When Si(111), with one H on each top Si atom, after replacing 5.2 H per nm² by Br (1.15 nm² cell) is calculated with HSE06//r2SCAN+rVV10 (remark: r2SCAN+rVV10 missed its lab check on level shifts), the shift of the vacuum level from the unmodified surface (against the potential deep in the slab) is 0.75 eV.

When originally adsorbate-free Ge(100) with buckled dimer rows in p(2×2) order, with 1.6 HCl nm⁻² added by adsorption (surface unit cell of 1.28 nm²) is calculated with rev-vdW-DF2//r2SCAN+rVV10 (remark: r2SCAN+rVV10 missed its lab check on level shifts), the shift of the vacuum level from the unmodified surface (against the potential deep in the slab) is 0.55 eV.

We ran r2SCAN+rVV10 on a rearranged model of F-containing a-SiO<sub>2</sub> with HF adsorbed at an areal density of 0.7 nm⁻² (surface unit cell of 1.45 nm²) (remark: a rebuilt layer, which a real surface needn't reach; one patch of a glass that a learned potential made) and found that its shift of the vacuum level from the unmodified surface (against the potential deep in the slab) is -0.23 eV.

When initially clean amorphous HfO<sub>2</sub> with 2.5 O atoms per nm² each replaced by 2 F (surface unit cell of 1.20 nm²) is calculated with rev-vdW-DF2//r2SCAN+rVV10 (remark: a rebuilt layer, which a real surface needn't reach; one patch of a glass that a learned potential made), the shift of the vacuum level from the unmodified surface (against the potential deep in the slab) is 0.16 eV.

When GaN(0001) (initially 0.75 ML NH<sub>2</sub> + 0.25 ML NH<sub>3</sub> filling the Ga top sites) with 2.9 F atoms per nm² in place of NH<sub>2</sub> (surface unit cell of 1.05 nm²) is calculated with rev-vdW-DF2//r2SCAN+rVV10 (remark: the polar slab has an unscreened field), the shift of the vacuum level from the unmodified surface (against the potential deep in the slab) is 0.44 eV.

We ran HSE06//r2SCAN+rVV10 on initially bare wurtzite ZnO(10-10), after replacing 6.0 O per nm² by 2 Cl each (1.34 nm² cell) and found that its shift of the vacuum level from the unmodified surface (against the potential deep in the slab) is 1.46 eV.

We ran r2SCAN+rVV10 on initially clean diamond(100)-(2×1) with symmetric dimers after adsorption of 19.8 H atoms per nm² (surface unit cell of 1.01 nm²) (remark: a rebuilt layer, which a real surface needn't reach; r2SCAN+rVV10's magnetism here may be an artefact; this method missed its lab check on level shifts) and found that its shift of the vacuum level from the unmodified surface (against the potential deep in the slab) is -2.75 eV.

When the previously adsorbate-free (10-10) face of AlN loaded with 3.2 HF per square nanometer (surface unit cell of 0.93 nm²) is calculated with rev-vdW-DF2//r2SCAN+rVV10, the shift of the vacuum level from the unmodified surface (against the potential deep in the slab) is 1.17 eV.

We ran HSE06//r2SCAN+rVV10 on initially clean amorphous InGaZnO<sub>4</sub> with 1.7 O atoms per nm² each replaced by 2 Cl (surface unit cell of 1.16 nm²) (remark: one patch of a glass that a learned potential made) and found that its shift of the vacuum level from the unmodified surface (against the potential deep in the slab) is 0.49 eV.

We ran RPBE//r2SCAN+rVV10 on α-Al<sub>2</sub>O<sub>3</sub>(0001) following HBr adsorption on the bare surface to θ = 7.3 nm⁻² (surface unit cell of 1.37 nm²) (remark: a rebuilt layer, which a real surface needn't reach) and found that its shift of the vacuum level from the unmodified surface (against the potential deep in the slab) is 2.31 eV.

We ran RPBE//r2SCAN+rVV10 on MgO(100), starting from the clean surface, with 5.7 O per nm² each exchanged for 2 Br (surface unit cell of 1.41 nm²) (remark: a rebuilt layer, which a real surface needn't reach) and found that its shift of the vacuum level from the unmodified surface (against the potential deep in the slab) is 1.99 eV.

When fluorinated monoclinic ZrO<sub>2</sub>(001), with 7.5 bridging F per nm², after adsorbing 1.9 HF per nm² (surface unit cell of 1.07 nm²) is calculated with HSE06//r2SCAN+rVV10, the shift of the vacuum level from the unmodified surface (against the potential deep in the slab) is 0.27 eV.

When the previously adsorbate-free (110) face of rutile-structure TiO<sub>2</sub> in which 2 chlorine atoms take the place of each of 2.6 oxygen atoms per nm² (surface unit cell of 1.15 nm²) is calculated with rev-vdW-DF2//r2SCAN+rVV10 (remark: a rebuilt layer, which a real surface needn't reach; sensitive to the slab's thickness), the shift of the vacuum level from the unmodified surface (against the potential deep in the slab) is 0.82 eV.

We ran HSE06//r2SCAN+rVV10 on β-Si<sub>3</sub>N<sub>4</sub>(0001) with 6.0 OH and 6.0 NH per nm², after replacing 2.0 OH per nm² by F (surface unit cell of 1.50 nm²) (remark: the starting surface has a lower form) and found that its shift of the vacuum level from the unmodified surface (against the potential deep in the slab) is -0.13 eV.

When hydroxyl-terminated bixbyite In<sub>2</sub>O<sub>3</sub>(111) (3.4 bridging OH nm⁻²) with an additional 3.4 HCl nm⁻² adsorbed (surface unit cell of 1.78 nm²) is calculated with r2SCAN+rVV10 (remark: a rebuilt layer, which a real surface needn't reach), the shift of the vacuum level from the unmodified surface (against the potential deep in the slab) is 1.56 eV.

When InP(110) + 10.9 F/nm² (adsorbed on the bare surface) (surface unit cell of 1.47 nm²) is calculated with RPBE//r2SCAN+rVV10 (remark: a rebuilt layer, which a real surface needn't reach; r2SCAN+rVV10 missed its lab check on level shifts), the shift of the vacuum level from the unmodified surface (against the potential deep in the slab) is 0.78 eV.

We ran RPBE//r2SCAN+rVV10 on α-MoO<sub>3</sub>(010) following HF adsorption on the bare surface to θ = 3.1 nm⁻² (surface unit cell of 1.29 nm²) (remark: the slab may be too thin) and found that its shift of the vacuum level from the unmodified surface (against the potential deep in the slab) is 0.04 eV.

We ran HSE06//r2SCAN+rVV10 on a restructured bare (010)-oriented beta-Ga<sub>2</sub>O<sub>3</sub> surface after exchanging 2.9 × 10¹⁴ O atoms/cm² for 2 Cl apiece (surface unit cell of 1.37 nm²) (remark: a rebuilt layer, which a real surface needn't reach) and found that its shift of the vacuum level from the unmodified surface (against the potential deep in the slab) is -0.29 eV.

We ran r2SCAN+rVV10 on Si<sub>0.5</sub>Ge<sub>0.5</sub>(100)-(2×1) with one H per dimer atom, at an adsorbed HCl amount of 1.6 nm⁻² (surface unit cell of 1.23 nm²) (remark: a rebuilt layer, which a real surface needn't reach; one random arrangement of the alloy; this method missed its lab check on level shifts) and found that its shift of the vacuum level from the unmodified surface (against the potential deep in the slab) is 0.36 eV.

When GaAs(110) + 4.4 Cl/nm² (adsorbed on the bare surface) (surface unit cell of 1.35 nm²) is calculated with HSE06//r2SCAN+rVV10 (remark: a rebuilt layer, which a real surface needn't reach; r2SCAN+rVV10 missed its lab check on level shifts), the shift of the vacuum level from the unmodified surface (against the potential deep in the slab) is 0.89 eV.